dissociation of an adsorbed C6 chain into CCCC* and C2* on the Co/Si-terminated CoSi(100) surface, chain-C6: a chain of bare carbon atoms
functional: harmonic transition-state theory on r2SCAN+rVV10//rev-vdW-DF2
remark: the same calculation in rev-vdW-DF2 missed its lab check on barriers; the barrier may be far too high, as the path may not begin at the reactant's lowest pose; the slab's lower magnetic state isn't used
log10 of the forward rate constant in s⁻¹ at 200 °C: 3.8
log10 of the forward rate constant in s⁻¹ at 300 °C: 5.2
log10 of the forward rate constant in s⁻¹ at 400 °C: 6.3
log₁₀(k_−1/s⁻¹), reverse step, per site with θ = 1 for each reacting adsorbate, T = 300 °C: 8.4

InGaZnO4 quenched into the amorphous state at 3 K ps⁻¹, In atom (neighbours O at 2.04, 2.07, 2.11 and 2.11 Å; nearest metal Zn at 3.16 Å; 3.92 Å from the defect) at an O vacancy (charge +2; the missing O was bonded to 3 Ga; nearest metals Ga at 1.7 Å, Ga at 2.1 Å, Ga at 2.7 Å, Ga at 2.7 Å and In at 3.3 Å)
functional: LAK on r2SCAN geometries
remark: such values missed their lab check, which had only other elements; a learned potential made the glass; includes a lasting rearrangement of the glass
¹¹⁵In nuclear quadrupole coupling constant (C_Q): -214 MHz
η (EFG): 0.24

normal spinel magnesium aluminate, Na_i defect
functional: DD-RSH-CAM
shortest Na–O separation, defect charge +1: 2.00 Å

orthorhombic disilicon dinitride oxide (Cmc21), Ni_Si defect
functional: DFT (r2SCAN)
remark: this charge state isn't settled
nickel Bader net charge at a total defect charge of +1: 1.39 e
nickel Bader net charge at a total defect charge of 0: 1.40 e

hydroxylated (001) surface of anatase TiO2, bearing 4.7 terminal OH groups per square nanometre, reaction O-H* + (O)2Ti(OiPr)2* → (O)3Ti(OiPr)* + iPrOH (later ligand exchange; following O-H* + Ti(OiPr)4 → O-Ti(OiPr)3* + iPrOH and then O-H* + O-Ti(OiPr)3* → (O)2Ti(OiPr)2* + iPrOH; the grafted Ti is bonded to two O of the surface), in-plane supercell area 1.28 nm²
functional: rev-vdW-DF2//r2SCAN+rVV10
remark: not checked against measurements
best-site reaction energy, products separated: 0.97 eV

clean NiAl(110), surface Al atom (bonded to 6 Ni and 2 Al, and to N of the adsorbate; 0.2 Å above the adsorbate-free surface's top heavy atom) beside intact adsorbed NH3, surface concentration Γ = 1.08 nm⁻²
functional: r2SCAN+rVV10
Al-Ni bond length (min): 2.51 Å
longest Al–Ni bond: 2.67 Å
Al-Al bond length (min): 2.88 Å
maximum Al–Al bond length: 2.89 Å
d(Al–N_ads): 2.07 Å

gas-phase dissociative electron attachment e⁻ + PtCp(OH) → PtCp⁻ + OH
functional: ωB97M-V//ωB97X-D3(BJ)
remark: not checked against measurements
thermodynamic energy threshold E_thr at 0 K: 2.39 eV

WF6 on F-functionalized α-cristobalite SiO2(101) (4.9 F per nm²), molecularly adsorbed at 0.61 per nm²
functional: rev-vdW-DF2//r2SCAN+rVV10
remark: not checked against measurements
energy of adsorption, negative when adsorption is favorable: -0.21 eV

Ti(cyclo[CCHCHCHCHCH])(C6H6) adsorbed on Si-terminated C54-TiSi2(111) precovered with 15.4 Si per nm², 1.82 nm² cell
functional: r2SCAN+rVV10//rev-vdW-DF2
remark: the same calculation in rev-vdW-DF2 missed its lab check on clean surfaces; the surface itself rearranges; the layer rearranges into a lower form than its reference; the layer is metastable; it binds differently on the clean surface
weakening of adsorption relative to the clean surface (positive if weaker): -1.06 eV

surface reaction Al(CH3)2BrCl* → Al(CH3)2Br* + Cl* on the Al-terminated γ-TiAl(110) surface
functional: harmonic transition-state theory on optB88-vdW//rev-vdW-DF2
remark: the same calculation in rev-vdW-DF2 missed its lab check on barriers; no saddle, as the path falls straight to the products
log10 of the forward rate constant in s⁻¹ at 200 °C: 5.2
log10 of the forward rate constant in s⁻¹ at 300 °C: 6.4
log10 of the forward rate constant in s⁻¹ at 400 °C: 7.2
log₁₀(k_−1/s⁻¹), reverse step, per site with θ = 1 for each reacting adsorbate, T = 300 °C: 7.6

wurtzite zinc oxide (P63mc), (N_O–V_Zn) defect complex, q = +1, S = 1, approximate C1 symmetry
functional: r2SCAN on HSE06 geometries
remark: such values missed their lab check; not corrected for spin contamination
ZFS parameter D (spin-spin only): 33788 MHz
magnitude of the spin-spin contribution to the fine-structure parameter E: 211 MHz

orthorhombic titanium monosilicide (Pnma), off-center F on the Si site
functional: r2SCAN + defect scattering theory
remark: not checked against measurements; only the initial slope, as a whole at.% may add far less
average residual resistivity per at.% over crystal directions, dilute limit: 91.3 μΩ cm per at.%
dρ_0,a/dc (c → 0): 101 μΩ cm per at.%
specific residual resistivity along the b axis (dilute limit): 91.0 μΩ cm per at.%
dilute-limit defect resistivity per at.% for current along c: 82.1 μΩ cm per at.%

isolated neutral As–Xe diatomic system, lowest-lying state found, measured from the free-atom dissociation limit
functional: scalar-relativistic CCSD(T)
remark: not checked against measurements
interaction energy at a separation of 2.4 Å: 2.099 eV
interaction energy at a separation of 2.6 Å: 1.663 eV
interaction energy at a separation of 2.8 Å: 0.954 eV
interaction energy at a separation of 3 Å: 0.526 eV
interaction energy at a separation of 3.25 Å: 0.235 eV
interaction energy at a separation of 3.5 Å: 0.094 eV

gas-phase dissociative electron attachment e⁻ + n-C4H10 → CH3CHCH2CH3 + H⁻, parent molecule: butane
functional: B2GP-PLYP-D3(BJ)//ωB97X-D3(BJ)
remark: not checked against measurements
thermodynamic energy threshold E_thr at 0 K: 3.56 eV

gaseous FeBr(CO)3, name: bromotricarbonyliron
functional: PBE0-D3(BJ)//ωB97X-D3(BJ)
remark: not checked against measurements; a ground state's spin is unsure
vertical ionization energy: 8.45 eV
adiabatic IE: 7.79 eV
vertical electron affinity (VEA): 1.40 eV
AEA: 2.75 eV

uncovered (0001) face of ruthenium, Ru atom (bonded to 8 C) of intact adsorbed RuCpEt(CO)2, surface concentration Γ = 0.99 nm⁻²
functional: RPBE ΔSCF on r2SCAN+rVV10 geometries
remark: not checked against measurements; at best metastable, as a reacted form is lower; less sure for a transition metal in a compound
core-level Ru 3d5/2 binding-energy shift (relative to Ru bonded to 8 C in gaseous RuCpEt(CO)2, after adding the adsorbate-free surface's work function): -1.62 eV

SiH adlayer on the Si-terminated MoSi2(112) surface (tetragonal phase), slab cell with a surface area of 1.24 nm²
functional: RPBE//rev-vdW-DF2
remark: not checked against measurements; the surface itself rearranges
mean reaction energy per adsorbate for forming the adlayer from SiH4(g) and H2(g), at 13.7 nm⁻²: 0.30 eV

cubic Al1 Au2 Ti1 (Fm-3m), (110) single crystal, in-plane transport perpendicular to [1-10], fully diffuse surface scattering (p = 0)
functional: RPBE + a Boltzmann size-effect model
remark: not checked against measurements; its bulk resistivity comes from a calculation that missed its lab check; the lattice has imaginary phonons at 295 K in one or more functionals
film resistivity ρ at t = 5 nm, T = 295 K: 61.6 micro-ohm cm
film resistivity ρ at t = 10 nm, T = 295 K: 56.5 micro-ohm cm
film resistivity ρ at t = 20 nm, T = 295 K: 53.9 micro-ohm cm

monoclinic P4 Ti7 (C2/m)
functional: optB88-vdW//rev-vdW-DF2
remark: not checked against measurements
ΔG_f(200 °C) in the harmonic approximation, relative to solid Ti and black P: -1.112 eV per atom
ΔG_f(300 °C) in the harmonic approximation, relative to solid Ti and black P: -1.105 eV per atom
ΔG_f(400 °C) in the harmonic approximation, relative to solid Ti and black P: -1.099 eV per atom

gas-phase DEA channel Hf(OH)4 + e⁻ → Hf(OH)3 + OH⁻
functional: CCSD(T)//ωB97X-D3(BJ)
remark: not checked against measurements
thermodynamic energy threshold E_thr at 0 K: 3.87 eV

the gas-phase dissociative electron attachment e⁻ + ZnMeF → ZnF⁻ + CH3
functional: PBE0-D3(BJ)//ωB97X-D3(BJ)
remark: not checked against measurements
thermodynamic energy threshold E_thr at 0 K: 1.28 eV

β-gallium oxide, (V_O–H_i) defect complex, O site with Ga coordination number 3 and average bond distance 1.91 Å, supercell moment 1 μB for charge +2, 0 μB for charge +1, metastable atomic arrangement for charge +1
functional: HISS
remark: one charge is never the lowest (negative U); the pair isn't bound at some charges; this method missed its lab check
(+/2+) defect level above the top of the valence band: 2.95 eV
(+/2+) defect level below the bottom of the conduction band: 2.44 eV

4H-silicon carbide, (V_Si–F_i) defect complex, 4H polytype, Si(h) site, q = 0, S = 3/2, symmetry ~Cs
functional: PBEsol on HSE06 geometries
remark: a state with opposed spins is lower; not HSE06's ground state
spin population summed over all C atoms: 2.60 electrons
spin population summed over all F atoms: 0.14 electrons
spin population summed over all Si atoms: 0.26 electrons

amorphous In-Ga-Zn oxide (In:Ga:Zn = 3:1:2), Ga atom (bonded to 4 O; 3.89 Å from the defect) at an O vacancy (charge 0; the missing O was bonded to 2 In and 1 Ga; nearest metals In at 1.7 Å, In at 2.3 Å, Ga at 2.4 Å, Ga at 3.1 Å and Zn at 3.5 Å)
functional: DFT (r2SCAN)
remark: not checked against measurements; a learned potential made the glass; it may ionize in a larger cell; with the core hole its sign may differ
initial-state contribution to the Ga 1s binding energy shift from the average over Ga atoms in the defect-free film: -0.29 eV
Ga 1s BE shift (initial state only, same atom, defective minus pristine): -0.11 eV

gas-phase reaction AlH2(MeCp) → AlH3 + cyclo[C(CH2)CHCHCHCH]
functional: CCSD(T)//PBE0-D3(BJ)
remark: the same calculation in ωB97M-V missed its lab check on main-group barriers; the saddle lies below the separated products; a bond opens before this saddle, over an unknown barrier
enthalpy of activation at 298 K for a single step: 188.8 kJ/mol

excess hydrogen atom in a-Ti60Ni40, average over structural realizations
functional: r2SCAN on a learned potential's geometries
remark: a learned potential made the glass
mean hop length along the easiest endless path: 1.4 Å

wurtzite AlN alloyed with Sc at 41.7% of the cation sites, (0001) film, -2% epitaxial strain, one Al28Sc20N48 SQS supercell
functional: DFT (r2SCAN)
remark: not checked against measurements
stiffened longitudinal acoustic velocity along c: 8.80 km s⁻¹

Co ad-cluster of 5 atoms on Al(111)
functional: r2SCAN+rVV10
remark: this method missed its lab check; reactions weren't searched for, so a lower one may exist
relative energy of the surface-bond-cleaving geometry versus the lowest-lying intact geometry: -1.73 eV

a 5-atom Co cluster on bare β-Mo2N(001), lowest form found, unreacted with the surface
functional: r2SCAN+rVV10
remark: this method missed its lab check; rests on an intact structure that is metastable against reacting with the surface; the program warned about an electronic state; the slab's magnetism may be an artefact
detachment energy of one atom to an isolated adatom: 0.24 eV

zinc-blende aluminum arsenide, Co_Al defect, q = -1, S = 3/2, without phonon–carrier scattering, n_def = 1×10²⁰ cm⁻³
functional: r2SCAN + T-matrix and Boltzmann transport
remark: this method missed its lab check on dopants that give free carriers; the defect's scattering is probably a little low; leaves out scattering by the defect's spin or reorientation
average inverse phonon lifetime due to defects at 0.5 THz: 0.0071 ns⁻¹
average inverse phonon lifetime due to defects at 1 THz: 0.13 ns⁻¹
average inverse phonon lifetime due to defects at 1.5 THz: 0.87 ns⁻¹
average inverse phonon lifetime due to defects at 2 THz: 4.4 ns⁻¹
average inverse phonon lifetime due to defects at 3 THz: 29 ns⁻¹
average inverse phonon lifetime due to defects at 4 THz: 25 ns⁻¹

zinc-blende aluminum phosphide, In_Al defect, with 1 × 10²⁰ cm⁻³ of charge-neutral defects
functional: PBEsol (partly with r2SCAN force constants) + T-matrix and Boltzmann transport
remark: the same calculation in r2SCAN missed its lab check
reduction in lattice thermal conductivity at 300 K: 52 %
extra thermal resistivity at T = 300 K: 13 m K/kW

Si(100)-(2×1), with one H on each dimer atom, etch step (*O)(*Si)(*SiH)SiH + HCl(g) → (*O)(*SiH)SiHCl + *SiH (HCl breaking the Si-Si back bond; O inserted in one of its back bonds), 1.18 nm² cell
functional: r2SCAN+rVV10
remark: not checked against measurements
energy change on adsorption of the intact reactant (negative if bound): -0.17 eV
product energy relative to the separated reactants: -0.93 eV